Computed values

Formula	System	Method	Remark	Isotropic ²⁹Si hyperfine coupling a [MHz]	Axial ²⁹Si hyperfine coupling b (A∥ = a + 2b) [MHz]
silicon (Si)	iron in an interstitial position adjacent to aluminum at a substitutional site, charge +1, spin 2, about Cs symmetry, nucleus: Si with 4 Si at 2.36 to 2.40 Å and 1 Fe at 2.90 Å, 2.9 Å from the atom with the most spin, mean of 2 alike	PBEsol on HSE06 geometries	the isotropic part lacks core polarization	-5.47	-0.51